Calculations on Hf₃MoN₆Ti₂ [C2/m] with r²SCAN yield a density of states within about 0.4 eV of the Fermi level of 0.407 states/eV per atom.
Calculations on ordered Hf₀.₂Ti₀.₈Se₂ [P3̄m1] (-0.8% biaxial strain in the (0001) plane) with GGA-PBE (remark: doubtful: the average over energy may be far from the value at the Fermi level itself, and can even change the other way) yield a density of states within about 0.4 eV of the Fermi level of 0.294 states/eV per atom.
With r²SCAN, we obtain for O₄TiW [Pc] a density of states within about 0.4 eV of the Fermi level of 0.482 states/eV per atom.
With GGA-PBE, we obtain for Ga₁₃Nb₅ [Cmmm] (-2% uniaxial strain along [001]) a density of states within about 0.4 eV of the Fermi level of 0.273 states/eV per atom, an energy relative to the unstrained cell of 3.089 meV/atom and a uniaxial stress, positive in tension of -3.065 GPa.
With GGA-PBE, we obtain for Al₂C₃N₃Ti₈ [P3̄m1] (remark: doubtful: the average over energy may be far from the value at the Fermi level itself, and can even change the other way) a density of states within about 0.4 eV of the Fermi level of 0.446 states/eV per atom.
With PBE+D3(BJ), we obtain for Se₄TaW [Pmmn] (+1% uniaxial strain along [001]) (remark: doubtful) a density of states within about 0.4 eV of the Fermi level of 0.457 states/eV per atom.
Calculations on Sn3C2Ge [P3m1] (at 4 GPa) with GGA-PBEsol yield a density of states within about 0.4 eV of the Fermi level of 0.189 states/eV per atom.
Calculations on BiO₃Pb [Pm3̄m] with GGA-PBEsol yield a density of states within about 0.4 eV of the Fermi level of 0.148 states/eV per atom, a shear modulus (Hill average) of 48.66 GPa, a Young's modulus (Hill average) of 129.3 GPa, an elastic constant C11 of 231.3 GPa, an elastic constant C12 of 72.58 GPa and an elastic constant C44 of 34.69 GPa.
With GGA-PBEsol, we obtain for Ba10InAl10Bi [Pmm2] (+2.4% biaxial strain in the (001) plane, other dimensions held) a density of states within about 0.4 eV of the Fermi level of 0.538 states/eV per atom, an energy relative to the unstrained cell of 8.573 meV/atom and a mean in-plane stress, positive in tension of 1.708 GPa.
Calculations on RuFe2Pd [P4/mmm] with AM05 (remark: doubtful) yield a density of states within about 0.4 eV of the Fermi level of 1.260 states/eV per atom and a largest spin moment on one atom of 2.787 μB.
Calculations on Al₂As₃In₄Sb₃ [Amm2] (at 3 GPa) with GGA-PBEsol yield a density of states within about 0.4 eV of the Fermi level of 0.308 states/eV per atom.
With LDA, we obtain for Fe3Ni3Se8 [C2/m] (-4.5% biaxial strain in the (001) plane, other dimensions held) a density of states within about 0.4 eV of the Fermi level of 0.751 states/eV per atom, a spin polarisation near the Fermi level of -2.32 %, a largest spin moment on one atom of 0.237 μB and a mean in-plane stress, positive in tension of -16.33 GPa.